{"compound": "tetragonal CoMn3Ni4", "space_group": "P4/mmm, tetragonal", "method": "MEAM (force field)", "remark": "not the ground state", "minimum optical phonon frequency ω_min at the Γ point (imaginary modes negative) [cm⁻¹]": 67.60}
{"compound": "rhombohedral Sr2PtNi3", "space_group": "R-3m, rhombohedral", "method": "PBEsol", "minimum optical phonon frequency ω_min at the Γ point (imaginary modes negative) [cm⁻¹]": 88.63}
{"compound": "tetragonal CuMg2GaS4", "space_group": "I-4, tetragonal", "method": "r2SCAN", "theoretical direct band gap [eV]": 2.109}
{"compound": "tetragonal BeGaAlTe4", "space_group": "I-4, tetragonal", "system": "(001) biaxial strain, ε = +1.6%", "method": "GW (G0W0@PBEsol)", "theoretical direct band gap [eV]": 2.416}
{"compound": "trigonal ZrTi2Pt3Si3", "space_group": "P3m1, trigonal", "system": "(0001) biaxial strain, ε = -2%", "method": "PET-OMat-S (machine-learned potential)", "strain energy per atom [meV/atom]": 13.27, "average in-plane normal stress (+ tensile, − compressive) [GPa]": -6.067}
{"compound": "orthorhombic BiAuOSe", "space_group": "Cmme, orthorhombic", "method": "HSE06", "theoretical energy band gap [eV]": 0.29}
{"compound": "orthorhombic Hf2PbSiO8", "space_group": "Cmm2, orthorhombic", "method": "PBEsol", "hole conductivity effective mass (directional harmonic mean) [m_0]": 1.988, "Hill shear modulus [GPa]": 100.1, "Young's modulus E in the Hill approximation [GPa]": 259.4, "VRH Poisson's ratio": 0.296, "longitudinal wave speed c_L in a polycrystal [km/s]": 6.322}
{"compound": "cubic AgCuAl6", "space_group": "Fm-3m, cubic", "method": "SCAN", "V/N [Å3/atom]": 15.5}
{"compound": "rhombohedral CrAlCl6", "space_group": "R-3, rhombohedral", "method": "PBEsol+U", "total magnetic moment per atom [μB/atom]": 0.38}
{"compound": "hexagonal LiB", "space_group": "P63/mmc, hexagonal", "system": "in the IrB lattice", "method": "HSEsol", "theoretical energy band gap [eV]": 0.00}
{"compound": "Ba3CaFe2O9", "space_group": "P-3m1", "method": "HISS", "theoretical direct band gap [eV]": 2.745, "largest local spin magnetic moment μ_spin [Bohr magnetons]": 2.864}
{"compound": "rhombohedral CoPt2Al4", "space_group": "R-3m, rhombohedral", "system": "(0001) biaxial strain, ε = +1.2%", "method": "r2SCAN", "theoretical energy band gap [eV]": 0.00}
{"compound": "monoclinic Y6Ge3SeS2", "space_group": "C2/m, monoclinic", "method": "r2SCAN", "density [g cm⁻³]": 5.128, "nearest-neighbor distance averaged over all atoms [angstrom]": 2.859, "unit cell dimension a [angstrom]": 7.073, "unit-cell parameter b [angstrom]": 12.25, "c [angstrom]": 7.090, "lattice angle β of the conventional cell [deg]": 109.4}
{"compound": "VCu", "space_group": "Cmmm", "method": "r2SCAN", "density [g cm⁻³]": 7.620, "nearest-neighbor distance averaged over all atoms [angstrom]": 2.466, "unit cell dimension a [angstrom]": 6.213, "unit-cell parameter b [angstrom]": 6.347, "c [angstrom]": 2.531, "average nearest-neighbor distance at the 13-coordinate Cu site [angstrom]": 2.670}
{"compound": "orthorhombic SrCaIr4Ge4", "space_group": "Cmmm, orthorhombic", "method": "PBEsol", "V/N [Å3/atom]": 18.1}
{"compound": "Zr4Si3Ge5", "space_group": "Cm", "method": "r2SCAN", "V/N [Å3/atom]": 17.7}